Computed values

At the vdW-DF-cx level, trigonal FeCo7Pd4 [P3m1, No. 156] (remark: doubtful: it includes the strain energy of another functional's geometry) shows a formation enthalpy of 0.10 eV/atom.